r2SCAN+rVV10 predicts that V substituting for Mo in Na3MoCl6 (P-31c) (1 in 4) has a net spin moment of the cell of 11 μB and a largest spin moment on one atom of 2.282 μB.

OFR2 gives Hf_Ni in Ni (Fm3̄m, cubic) (1 in 27) (remark: doubtful) a net spin moment of the cell of 13.94 μB.

r2SCAN+rVV10 predicts that Bi substituting for Zn in Ba2ZnO3 (C2/c) (1 in 4) has a net spin moment of the cell of 1 μB and a largest spin moment on one atom of 0.119 μB.

r2SCAN gives a neutral F vacancy in Li2TiF6 (P-31m) (27-atom cell) a net spin moment of the cell of 1 μB and a largest spin moment on one atom of 0.474 μB.

LAK gives a neutral Pt interstitial in BaIrPtO6 (P312) (27-atom cell) a net spin moment of the cell of 5 μB and a largest spin moment on one atom of 0.934 μB.

r2SCAN predicts that Zr substituting for Ti in calcite-type TiBO3 (R-3c) (1 in 8) has a net spin moment of the cell of 8 μB and a largest spin moment on one atom of 1.056 μB.

LMBJ predicts that Ir_Hf in HfO₂ (P4₂/nmc, tetragonal) (1 in 8) has a net spin moment of the cell of 1 μB and a largest spin moment on one atom of 0.811 μB.

r2SCAN gives In_Sr in NbAlSr₂O₆ (Fm3̄m, cubic) (1 in 8) a net spin moment of the cell of 1 μB and a largest spin moment on one atom of 0.470 μB.

r2SCAN predicts that Ti_Y in YLaO₂ (R3̄m, rhombohedral) (1 in 7) (remark: doubtful: the moment doesn't fit the electron count, so bands are partly filled on this k-mesh) has a net spin moment of the cell of 1.223 μB and a largest spin moment on one atom of 0.772 μB.

r2SCAN gives Ni_Cu in CuK₂P (Cmcm, orthorhombic) (1 in 8) a net spin moment of the cell of 1 μB and a largest spin moment on one atom of 0.764 μB.

DD-r2SCANH predicts that V_Gd[0] in GdKTe₂ (R3̄m, rhombohedral) (28-atom cell) has a net spin moment of the cell of 39 μB and a largest spin moment on one atom of 7.092 μB.

LAK gives Bi_S (site 2 of 3) in Sr₂SiS₄ (P2₁/m, monoclinic) (1 in 16) a net spin moment of the cell of 1 μB and a largest spin moment on one atom of 0.360 μB.